r²SCAN-D4//PBE0-D3(BJ) predicts that the gas-phase reaction Zr(NH2)3(NMe2) → Zr(NH2)3 + NMe2 (remark: not checked against measurements) has a bond dissociation enthalpy at 298 K of 336.6 kJ/mol.
ωB97M-V//PBE0-D3(BJ) predicts that the gas-phase reaction Al(NMe2)2(OiPr) → Al(NMe2)(OiPr) + NMe2 (remark: not checked against measurements) has a bond dissociation enthalpy at 298 K of 390.7 kJ/mol, a reaction free energy at 298 K and 1 bar of 332 kJ/mol, a reaction free energy at 500 K and 1 bar of 292 kJ/mol and a reaction free energy at 700 K and 1 bar of 252 kJ/mol.
PBE0-D3(BJ) gives the gas-phase reaction ReCl2 → ReCl + Cl (remark: a ground state's spin is unsure) a bond dissociation enthalpy at 298 K of 474.8 kJ/mol and a reaction entropy at 298 K and 1 bar of 125 J/(mol K).
ωB97M(2)//PBE0-D3(BJ) predicts that the gas-phase reaction Ru(PhEt)(C4H6) → Ru(PhEt) + butadiene (C4H6: butadiene, PhEt: ethylbenzene) (remark: not checked against measurements; far from the other functionals) has a bond dissociation enthalpy at 298 K of 399.3 kJ/mol.
r²SCAN-D4//PBE0-D3(BJ) gives the gas-phase reaction YCl3(AsH3) → YCl3 + AsH3 (remark: not checked against measurements) a bond dissociation enthalpy at 298 K of 68.2 kJ/mol.
PBE0-D3(BJ) predicts that the gas-phase reaction Sn(OAc)2 → Sn(OAc) + OAc (remark: not checked against measurements) has a bond dissociation enthalpy at 298 K of 386.6 kJ/mol and a reaction entropy at 298 K and 1 bar of 188 J/(mol K).
ωB97M(2)//PBE0-D3(BJ) predicts that the gas-phase reaction HfCl4(NHMe2) → HfCl4 + HNMe2 (remark: not checked against measurements) has a bond dissociation enthalpy at 298 K of 113.1 kJ/mol.
ωB97M(2)//PBE0-D3(BJ) gives the gas-phase reaction Al(iPrCp)3 → Al(iPrCp)2 + iPrCp (remark: not checked against measurements) a bond dissociation enthalpy at 298 K of 276.7 kJ/mol.
CCSD(T)//PBE0-D3(BJ) predicts that the gas-phase reaction Y(SiMe3)3 → Y(SiMe3)2 + SiMe3 (remark: not checked against measurements) has a bond dissociation enthalpy at 298 K of 232.6 kJ/mol.
PBE0-D3(BJ) predicts that the gas-phase reaction Ag(hfac)(NCMe) → Ag(hfac) + MeCN (NCMe: acetonitrile, hfac: hexafluoroacetylacetonato) (remark: not checked against measurements) has a bond dissociation enthalpy at 298 K of 99.5 kJ/mol and a reaction entropy at 298 K and 1 bar of 121 J/(mol K).
ωB97M(2)//PBE0-D3(BJ) gives the gas-phase reaction Ti(NMe2)2(OiPr)2 → Ti(NMe2)(OiPr)2 + NMe2 (remark: not checked against measurements) a bond dissociation enthalpy at 298 K of 312.4 kJ/mol.
CCSD(T)//PBE0-D3(BJ) gives the gas-phase reaction GaCl2(NMe2) → GaCl2 + NMe2 (remark: not checked against measurements) a bond dissociation enthalpy at 298 K of 324.1 kJ/mol.
PBE0-D3(BJ) predicts that the gas-phase reaction AlCl(NMe2)2 → AlCl(NMe2) + NMe2 (remark: not checked against measurements) has a bond dissociation enthalpy at 298 K of 357.8 kJ/mol and a reaction entropy at 298 K and 1 bar of 193 J/(mol K).
PBE0-D3(BJ) predicts that the gas-phase reaction IrBr3 → IrBr2 + Br (remark: not checked against measurements; a ground state's spin is unsure; spin-orbit coupling is treated only roughly) has a bond dissociation enthalpy at 298 K of 208.5 kJ/mol and a reaction entropy at 298 K and 1 bar of 104 J/(mol K).
r²SCAN-D4//PBE0-D3(BJ) gives the gas-phase reaction ZnCl(iPr-amd) → ZnCl + iPr-amd (iPr-amd: N,N'-diisopropylacetamidinato) (remark: not checked against measurements) a bond dissociation enthalpy at 298 K of 348.9 kJ/mol.
PBE0-D3(BJ) gives the gas-phase reaction GeH2Me2 → GeH2Me + Me a bond dissociation enthalpy at 298 K of 322.7 kJ/mol and a reaction entropy at 298 K and 1 bar of 164 J/(mol K).